First-principles data

Crystal  Symmetry  Case  Functional  Remark  Surface energy per unit area (at mid-range chemical potentials) [J m-2]  Surface energy per unit area (Si-poor limit) [J m-2]  Surface energy per unit area (Si-rich limit) [J m-2]
titanium monosilicide(110)  Pnma, no. 62  outer planes as cut: Si/Si/Ti/Ti at depths of 0.0/0.3/0.7/1.2 Å, axes: 6.5 × 3.6 × 5.0 Å  rev-vdW-DF2  not checked against measurements  2.12  2.21  2.02